At the HSE06 level, a nearest-neighbor Va_O–C_O pair in monoclinic hafnia (charge +1, spin 1/2, on the O site with 4 Hf at a mean 2.20 Å and the O site with 3 Hf at a mean 2.08 Å, about C1 symmetry, nucleus: Hf with 5 O at 2.04 to 2.17 Å and 1 C at 2.16 Å, 2.16 Å from the atom with the most spin) (remark: this charge is never the stable one; the isotropic part lacks core polarization) shows a smallest-magnitude principal value of the ¹⁷⁷Hf hyperfine tensor of 15.1 MHz, an intermediate-magnitude principal value of the ¹⁷⁷Hf hyperfine tensor of 16.7 MHz and a ¹⁷⁷Hf principal hyperfine coupling constant (largest in magnitude) of 28.8 MHz.